{"formula": "anatase TiO2", "sg": "#141", "case": "Cr incorporated on the Ti sublattice, charge +1, spin 1/2, about Cs symmetry, nucleus: Cr with 6 O at 1.63 to 2.07 Å, part of the defect and with the most spin", "xc": "DFT-HSE06", "remark": "transition-metal guests' couplings missed their lab check; the orbital term is left out, and may be large", "⁵³Cr hyperfine tensor eigenvalue with the smallest absolute value [MHz]": 1.83, "intermediate-magnitude principal value of the ⁵³Cr hyperfine tensor [MHz]": 5.17, "⁵³Cr principal hyperfine coupling constant (largest in magnitude) [MHz]": 85.3, "core-polarisation term in a_iso(⁵³Cr) [MHz]": 66.8}